First-principles data

DFT-r2SCAN gives BaBiAtO6 (P312, trigonal) a ΔHf of -1.27 eV/atom. DFT-r2SCAN gives CsBaVO4 (Pnma, orthorhombic) a nearest-neighbour bond length d(V–O) of 1.70 angstrom, a nearest-neighbour bond length d(Ba–O) of 2.74 angstrom and a nearest-neighbour bond length d(Cs–O) of 2.96 angstrom. DFT-r2SCAN predicts that Th3AlC3 (P4/mmm) has a plasma frequency ωp of 3.06 eV, a √⟨v_F²⟩ of 4.80 ×10⁵ m/s, a ρ0λ product of 26.4 ×10⁻¹⁶ Ω m², a minimum plasma frequency of 2.78 eV, a maximum Drude plasma frequency of 3.20 eV and a ρλ product along the best axis of 24.2 ×10⁻¹⁶ Ω m². DFT-r2SCAN predicts that V4FeGe3 (I4/mcm) has a cell volume per atom of 13.8 Å³/atom.